DFT results

Calculations on a neutral sulfur vacancy (VS) in WSTe (space group P6̄m2) (24-atom simulation cell) with PBE+D3(BJ) (remark: doubtful) yield a net spin moment of the cell of 0.231 μB and a largest spin moment on one atom of 0.063 μB.

With PBE, we obtain for a neutral native carbon interstitial (Cᵢ) in HgTi₂C₂ (space group P4mm) (40 atoms per supercell, pure elements as reference) a formation energy of 1.9 eV.